First-principles data

Q: What does RPBE on rescaled rev-vdW-DF2 geometries give for subsurface interstitial H under the Al/Rh-terminated RhAl(110) surface (1.3 H atoms/nm², most stable site 2.15 to 4.3 Å deep) (remark: the same calculation in rev-vdW-DF2 missed its lab check on pure metals)?
A: The H solution energy relative to half a gas-phase H2 molecule (negative if exothermic) is 1.20 eV and the relative energy (on-surface hydrogen taken as zero) is 1.51 eV.

Q: What does RPBE give for interstitial N at the coincidence interface of tetragonal WSi2(110) with Ta-terminated WC-type TaN(0001) (one solute atom per 0.71 nm², matched at 4:9 surface cells, rotated by 0.2°, TaN strained by 3.1% and 2.3%) (remark: the same calculation in r2SCAN missed its lab check; an idealized interface, with no sites tried inside the TaN; the conductor would break within itself first)?
A: The Rice-Wang strengthening energy per solute atom (positive = strengthening, negative = embrittling), solute remaining on the WSi2 surface is -0.19 eV.

Task: estimate the r²SCAN result for Co segregated at the Σ9 (221)[1-10] symmetric tilt grain boundary in fcc Rh (solute swapped for a Rh atom 2.4 Å from the plane of the boundary, one per 0.87 nm² of boundary area) (remark: this method missed its lab check).
Answer: solute binding energy relative to a substitutional site in bulk Rh, negative if bound 0.03 eV

Q: What does ωB97X-D3(BJ) give for gaseous CrO2Cl(NH2)⁻ (doublet, anion of: amidochlorodioxochromium)?
A: The vibrational zero-point energy is 0.901 eV, the min. harmonic vib. freq. is 127 cm⁻¹ and the maximum harmonic wavenumber ν̃_max is 3610 cm⁻¹.